Crystal & System & Functional & Si-O distance (forming bond) [Å] & Si-O Mayer bond order (forming bond) \\
\hline
transition state of the gas-phase ligand exchange MoO2(acac)2 + Si2H6 → MoH(O)2(acac) + CH3C(O)CHC(CH3)OSiH2SiH3 & singlet path; acac: acetylacetonate & ωB97X-D3(BJ) & 2.01 & 0.48 \\